Computed values

Task: estimate the r2SCAN+U result for YAg8Mn7F48 (space group P1) (remark: the magnetic order is undecided).
Answer: net magnetic moment μ 0.2 μ_B/atom

Task: estimate the r2SCAN+rVV10 result for In8Te (space group P-3m1).
Answer: net magnetic moment μ 0.0 μ_B/atom

Task: estimate the r2SCAN+rVV10 result for LaSCl (space group F-43m).
Answer: net magnetic moment μ 0.0 μ_B/atom

Task: estimate the r2SCAN+U result for PtTa16Mo7O48 (space group Cm) (remark: the magnetic order is undecided).
Answer: net magnetic moment μ 0.1 μ_B/atom

Q: What does DFT (r2SCAN) give for PdHf8Ge4Te8 (space group R-3m)?
A: The net magnetic moment μ is 0.0 μ_B/atom.

Q: What does DFT (r2SCAN) give for TiNbN2 (space group P4/nmm)?
A: The net magnetic moment μ is 0.0 μ_B/atom.

Q: What does DFT (r2SCAN) give for CuNbWO6 (space group P-42_1m)?
A: The net magnetic moment μ is 0.0 μ_B/atom.

Task: estimate the DFT (r2SCAN) result for Li3Ti3Mo4Si4N16 (space group P3m1).
Answer: net magnetic moment μ 0.0 μ_B/atom